Simulation summary

non-crystalline Zr2Al2O7, reaction Al-O + HCl → Al-Cl + H-O of one molecule with one Al-O bond, one low-TS site: 1.78 Å Al–O bond, target Al with 4 O nearest neighbours, departing O with 1 Al and 2 Zr nearest neighbours at angles of 93° and 104° to the bond, after reaction (product) by r2SCAN+rVV10 (remark: a learned potential made the glass; other bonds change too; the molecule falls apart with no barrier; the attacked bond doesn't fully break) -> Bader charge of the attacked Al 2.49 e, Bader charge of the leaving O -1.46 e, Bader charge of the molecule's Cl -0.80 e, Bader charge of the transferred H 0.64 e